First-principles data

| Compound | System | Functional | Remark | Quadrupole coupling C_Q of ¹⁷O [MHz] |
|---|---|---|---|---|
| amorphous InZnO_x (In/Zn = 1/3) | O atom (bonded to 1 In and 3 Zn; 2.75 Å from the defect) at an O vacancy holding two H (charge 0; as two H on metals; the missing O was bonded to 1 In and 3 Zn; nearest metals Zn at 1.9 Å, Zn at 2.1 Å, Zn at 2.2 Å, In at 2.3 Å and Zn at 3.0 Å) | LAK on r2SCAN geometries | such values missed their lab check; a learned potential made the glass | 2.70 |
| InGaZnO4 in the amorphous phase | O atom (bonded to 1 In and 3 Zn; 2.65 Å from the defect) at interstitial H (charge -1; as a hydroxyl; nearest metals Zn at 2.4 Å, Ga at 2.4 Å, Zn at 2.5 Å, In at 2.7 Å and In at 2.8 Å) | HSE06 on r2SCAN geometries | such values missed their lab check; a learned potential made the glass; metals trap two of the electrons, and in HSE06 such forms are almost never as stable as charge +1 | 2.08 |
| amorphous In-Zn oxide (In:Zn = 2:1) | O atom (bonded to 2 In and 1 Zn; 3.22 Å from the defect) at an O vacancy (charge +2; the missing O was bonded to 3 In and 1 Zn; nearest metals Zn at 1.9 Å, In at 2.1 Å, In at 2.4 Å, In at 2.9 Å and In at 3.3 Å) | LAK on r2SCAN geometries | such values missed their lab check; a learned potential made the glass; includes a lasting rearrangement of the glass | 1.61 |
| amorphous InZnO_x (In/Zn = 1/1) | O atom (bonded to 4 In; 2.35 Å from the defect) at an O vacancy (charge 0; the missing O was bonded to 4 In; nearest metals In at 1.9 Å, In at 2.1 Å, In at 2.2 Å, In at 2.4 Å and Zn at 3.5 Å) | HSE06 on r2SCAN geometries | such values missed their lab check; a learned potential made the glass; it may ionize in a larger cell | 2.47 |